{"formula": "Cu1 I1 In1 P1", "sg": "I2_12_12_1, orthorhombic", "case": "(100) plane strained biaxially by +3%, remaining dimensions unchanged", "xc": "GGA-PBEsol", "energy relative to the unstrained cell [meV/atom]": 12.69, "mean in-plane stress, positive in tension [GPa]": 2.481}
{"formula": "K1 N2 O8 Sb1", "sg": "R-3, rhombohedral", "case": "(0001) plane strained biaxially by +3%, remaining dimensions unchanged", "xc": "PET-OMat-S (machine-learned potential)", "energy relative to the unstrained cell [meV/atom]": 9.229, "mean in-plane stress, positive in tension [GPa]": 3.714}
{"formula": "2H delafossite copper indium oxide", "case": "[11-20], [0001] shear strain component = +3.6%", "xc": "r²SCAN", "energy relative to the unstrained cell [meV/atom]": 1.038, "shear stress [GPa]": 0.682}
{"formula": "Ga1 In3 Sb4", "sg": "R3m, rhombohedral", "case": "[0001] axis strained uniaxially by +2.25%", "xc": "GGA-PBE", "energy relative to the unstrained cell [meV/atom]": 3.388, "uniaxial stress, positive in tension [GPa]": 1.419}
{"formula": "As2 Ni1 O6", "sg": "P-31m, trigonal", "case": "ε_biax = -1% in the (0001) plane", "xc": "MACE-MPA-0 (machine-learned potential)", "energy relative to the unstrained cell [meV/atom]": 2.955, "mean in-plane stress, positive in tension [GPa]": -4.674}
{"formula": "Ba2 O6 Sn1 Zr1", "sg": "P4/mmm, tetragonal", "case": "[110] axis strained uniaxially by -1%", "xc": "GGA-PBEsol", "energy relative to the unstrained cell [meV/atom]": 1.273, "uniaxial stress, positive in tension [GPa]": -2.747}
{"formula": "Cd1 Mg1 O6 Sn2", "sg": "Pmn2_1, orthorhombic", "case": "ε_biax = +1.5% in the (001) plane", "xc": "GGA-PBEsol", "energy relative to the unstrained cell [meV/atom]": 4.397, "mean in-plane stress, positive in tension [GPa]": 4.192}
{"formula": "α-Si3N4", "sg": "P31c", "case": "-0.5% biaxial strain in the (11-20) plane", "xc": "PET-OMAD-S (machine-learned potential)", "energy relative to the unstrained cell [meV/atom]": 0.748, "mean in-plane stress, positive in tension [GPa]": -2.259}
{"formula": "Bi2TeSe", "sg": "P3m1", "case": "+0.75% biaxial strain in the (0001) plane", "xc": "PBE+D3(BJ)", "energy relative to the unstrained cell [meV/atom]": 0.672, "mean in-plane stress, positive in tension [GPa]": 0.516}
{"formula": "rock-salt NaBr", "sg": "Fm-3m", "case": "+0.75% biaxial strain in the (111) plane", "xc": "PET-MAD-S 1.6 (machine-learned potential)", "energy relative to the unstrained cell [meV/atom]": 0.365, "mean in-plane stress, positive in tension [GPa]": 0.296}
{"formula": "Al2 Ga1 In1 O6", "sg": "R3, rhombohedral", "case": "+3% [11-20] uniaxial strain, lateral dimensions fixed", "xc": "MACE-MPA-0 (machine-learned potential)", "energy relative to the unstrained cell [meV/atom]": 9.645, "uniaxial stress, positive in tension [GPa]": 9.998}
{"formula": "Ge1 Si15", "sg": "P3m1, trigonal", "case": "[0001], [11-20] shear strain component = +1.2%", "xc": "GGA-PBEsol", "energy relative to the unstrained cell [meV/atom]": 0.424, "shear stress [GPa]": 0.560}
{"formula": "C", "case": "sheet, +2.4% biaxial strain in its plane", "xc": "GGA-PBEsol", "energy relative to the unstrained cell [meV/atom]": 36.97, "mean in-plane stress, positive in tension [N/m]": 9.080}
{"formula": "C1 N3 Nb3 Ti1", "sg": "P4/mmm, tetragonal", "case": "ε_biax = +2% in the (001) plane", "xc": "GGA-PBEsol", "remark": "doubtful", "energy relative to the unstrained cell [meV/atom]": 15.29}
{"formula": "As1 In4 P2 Sb1", "sg": "R3m, rhombohedral", "case": "ε_biax = +0.8% in the (0001) plane", "xc": "PET-MAD-S 1.6 (machine-learned potential)", "energy relative to the unstrained cell [meV/atom]": 1.234, "mean in-plane stress, positive in tension [GPa]": 0.867}
{"formula": "tridymite-type aluminum orthophosphate", "sg": "P6_3mc, hexagonal", "case": "ε_biax = -2.4% in the (0001) plane", "xc": "PET-OMAD-S (machine-learned potential)", "energy relative to the unstrained cell [meV/atom]": 12.79, "mean in-plane stress, positive in tension [GPa]": -4.831}
{"formula": "Cu4 Nb1 Ti1", "sg": "F-43m, cubic", "case": "(001) plane strained biaxially by +3%, remaining dimensions unchanged", "xc": "SevenNet-0 (machine-learned potential)", "energy relative to the unstrained cell [meV/atom]": 19.79, "mean in-plane stress, positive in tension [GPa]": 7.426}
{"formula": "Cd2TeSe", "sg": "P-4m2", "case": "-2.4% biaxial strain in the (110) plane", "xc": "Stillinger-Weber (force field)", "energy relative to the unstrained cell [meV/atom]": 8.817, "mean in-plane stress, positive in tension [GPa]": -1.955}
{"formula": "Mg3Zn5O8", "sg": "Cm", "case": "-2.25% biaxial strain in the (100) plane, other dimensions held", "xc": "PET-MAD-S 1.6+D3(BJ) (machine-learned potential)", "energy relative to the unstrained cell [meV/atom]": 12.39, "mean in-plane stress, positive in tension [GPa]": -7.957}
{"formula": "Cs1 F6 Ti1 Tl1", "sg": "P3m1, trigonal", "case": "[11-20] axis strained uniaxially by -3%", "xc": "GGA-PBEsol", "energy relative to the unstrained cell [meV/atom]": 1.576, "uniaxial stress, positive in tension [GPa]": -0.856}
{"formula": "Hf1 Se4 Zr1", "sg": "I-4m2, tetragonal", "case": "[001] axis strained uniaxially by -3%", "xc": "PET-OMat-S+D3(BJ) (machine-learned potential)", "energy relative to the unstrained cell [meV/atom]": 3.507, "uniaxial stress, positive in tension [GPa]": -1.533}
{"formula": "Mo1 O9 W2", "sg": "Cmmm, orthorhombic", "case": "[010] axis strained uniaxially by +2%", "xc": "GGA-PBE", "energy relative to the unstrained cell [meV/atom]": 6.334, "uniaxial stress, positive in tension [GPa]": 6.529}
{"formula": "Cl2 F2 Ti1", "sg": "Cmmm, orthorhombic", "case": "ε_biax = +1% in the (010) plane", "xc": "rev-vdW-DF2", "energy relative to the unstrained cell [meV/atom]": 1.757, "mean in-plane stress, positive in tension [GPa]": 1.526}
{"formula": "As2 In4 P1 Sb1", "sg": "P-42m, tetragonal", "case": "ε_biax = -3% in the (110) plane", "xc": "GFN1-xTB (tight binding)", "energy relative to the unstrained cell [meV/atom]": -21.11, "mean in-plane stress, positive in tension [GPa]": 1.891}